First-principles data

Si, N-Ge pair (N_Si–Ge_Si), charge 0, spin 1/2, about C3v symmetry, nucleus: Ge with 3 Si at 2.37 Å, part of the defect and with the most spin
functional: HSE06
remark: sensitive to the k-mesh
atomic spin population (Voronoi partitioning): 0.508 electrons
atomic s spin population ρs (PAW sphere): 0.034 electrons
integrated p spin density inside the atomic PAW sphere: 0.243 electrons
atomic d spin population ρd (PAW sphere): -0.002 electrons